Calculations on a 2D sheet of trigonal B2CTe in P3m1 (layer count 3) with vdW-DF2 (remark: doubtful: differences from other cells or methods may come from unequal k-meshes, smearings or other settings) yield a near-Fermi-level density of states (DOS, window half-width ≈ 0.2 eV) of 0.233 states/eV per atom.
Calculations on the (11-20) surface of rhombohedral ordered Sc0.5In0.5N in R-3m (8.2 Å slab) with DFT (PBE) yield an average nearest-neighbor distance of 2.193 Å, a vertical distance between the film's topmost and bottommost nuclei of 6.554 Å and a minimum nearest-neighbour distance of 2.087 Å.